Computed values

- indium gallium oxide (amorphous, 3 In per 1 Ga), O atom (bonded to 2 In and 1 Ga at 1.88 to 2.10 Å), quenched structure 4, no defects: r2SCAN (remark: such values missed their lab check; a learned potential made the glass) NQCC C_Q for ¹⁷O 6.21 MHz, quadrupolar asymmetry parameter ηQ 0.07
- am-InGaZnO4, O atom (bonded to 2 Ga and 1 Zn; 2.86 Å from the defect) at interstitial H (charge -1; as H on metal; nearest metals In at 1.8 Å, In at 2.0 Å, Ga at 2.7 Å, Zn at 2.7 Å and Zn at 3.0 Å): LAK on r2SCAN geometries (remark: such values missed their lab check; a learned potential made the glass; usually not the lowest form at this charge; includes a lasting rearrangement of the glass) NQCC C_Q for ¹⁷O 3.97 MHz
- non-crystalline In–Ga–Zn oxide with [In]:[Ga]:[Zn] = 5:1:6, O atom (bonded to 1 Ga and 3 Zn; 3.85 Å from the defect) at an O vacancy (charge 0; the missing O was bonded to 1 In, 1 Ga and 2 Zn; nearest metals Ga at 1.7 Å, In at 1.8 Å, Zn at 1.9 Å, Zn at 2.8 Å and Zn at 2.9 Å): r2SCAN (remark: such values missed their lab check; a learned potential made the glass) NQCC C_Q for ¹⁷O 4.26 MHz, quadrupolar asymmetry parameter ηQ 0.46
- amorphous In-Zn oxide (In:Zn = 1:3), O atom (bonded to 4 Zn; 3.61 Å from the defect) at interstitial H (charge -1; as H on metal; nearest metals Zn at 1.7 Å, Zn at 1.7 Å, Zn at 2.5 Å, Zn at 2.7 Å and Zn at 2.8 Å): HSE06 on r2SCAN geometries (remark: such values missed their lab check; a learned potential made the glass; usually not the lowest form at this charge) NQCC C_Q for ¹⁷O 2.87 MHz
- indium gallium oxide (amorphous, 1 In per 5 Ga), O atom (bonded to 2 In and 1 Ga; 3.09 Å from the defect) at interstitial H (charge -1; as H on metal; nearest metals Ga at 1.7 Å, In at 2.0 Å, Ga at 3.1 Å, Ga at 3.2 Å and Ga at 3.2 Å): LAK on r2SCAN geometries (remark: such values missed their lab check; a learned potential made the glass; usually not the lowest form at this charge; includes a lasting rearrangement of the glass) NQCC C_Q for ¹⁷O 4.99 MHz
- amorphous In-Ga-Zn oxide (In:Ga:Zn = 4:1:1), O atom (bonded to 3 In and 1 Zn; 2.57 Å from the defect) at an O vacancy holding one H (charge +1; as H on metal; the missing O was bonded to 3 In and 1 Zn; nearest metals Zn at 1.9 Å, In at 2.1 Å, In at 2.2 Å, In at 2.4 Å and In at 3.6 Å): r2SCAN (remark: such values missed their lab check; a learned potential made the glass) NQCC C_Q for ¹⁷O 4.48 MHz, quadrupolar asymmetry parameter ηQ 0.43
- non-crystalline In–Ga–Zn oxide with [In]:[Ga]:[Zn] = 1:2:1, O atom (bonded to 3 Ga; 3.48 Å from the defect) at interstitial H (charge -1; as H on metal; nearest metals Ga at 1.7 Å, Zn at 1.7 Å, Ga at 2.5 Å, Zn at 2.7 Å and Ga at 3.0 Å): HSE06 on r2SCAN geometries (remark: such values missed their lab check; a learned potential made the glass; usually not the lowest form at this charge; includes a lasting rearrangement of the glass) NQCC C_Q for ¹⁷O 5.42 MHz
- non-crystalline In–Ga–Zn oxide with [In]:[Ga]:[Zn] = 2:1:2, O atom (bonded to 1 Ga and 2 Zn; 2.16 Å from the defect) at interstitial H (charge -1; as a hydroxyl; nearest metals Ga at 2.5 Å, Ga at 2.6 Å, Zn at 2.7 Å, Zn at 2.7 Å and Zn at 3.0 Å): LAK on r2SCAN geometries (remark: such values missed their lab check; a learned potential made the glass; it may ionize in a larger cell; metals trap two of the electrons, and in HSE06 such forms are almost never as stable as charge +1; includes a lasting rearrangement of the glass) NQCC C_Q for ¹⁷O 4.78 MHz
- amorphous In-Ga oxide (In:Ga = 1:2), O atom (bonded to 1 In and 2 Ga; 3.24 Å from the defect) at an O vacancy holding one H (charge -1; as H on metal; the missing O was bonded to 4 In; nearest metals In at 2.0 Å, In at 2.1 Å, In at 2.2 Å, In at 2.8 Å and Ga at 3.3 Å): HSE06 on r2SCAN geometries (remark: such values missed their lab check; a learned potential made the glass; metals trap two of the electrons, and in HSE06 such forms are almost never as stable as charge +1) NQCC C_Q for ¹⁷O 5.41 MHz
- non-crystalline In–Ga–Zn oxide with [In]:[Ga]:[Zn] = 3:1:1, O atom (bonded to 2 In and 1 Ga; to 4 In without the defect; 3.06 Å from the defect) at interstitial H (charge +1; as a hydroxyl; nearest metals In at 2.5 Å, In at 2.8 Å, In at 2.9 Å, In at 3.1 Å and In at 3.1 Å): r2SCAN (remark: such values missed their lab check; a learned potential made the glass) NQCC C_Q for ¹⁷O -3.77 MHz, quadrupolar asymmetry parameter ηQ 0.84
- non-crystalline In–Ga–Zn oxide with [In]:[Ga]:[Zn] = 2:2:1, O atom (bonded to 2 Ga and 1 Zn at 1.85 to 2.05 Å), quenched structure 1, no defects: HSE06 on r2SCAN geometries (remark: such values missed their lab check; a learned potential made the glass) NQCC C_Q for ¹⁷O 4.47 MHz
- amorphous In-Ga-Zn oxide (In:Ga:Zn = 2:1:3), O atom (bonded to 2 In and 2 Zn; 2.85 Å from the defect) at interstitial H (charge +1; as a hydroxyl; nearest metals In at 2.3 Å, Zn at 2.5 Å, In at 2.6 Å, Zn at 3.0 Å and In at 3.1 Å): LAK on r2SCAN geometries (remark: such values missed their lab check; a learned potential made the glass) NQCC C_Q for ¹⁷O -2.23 MHz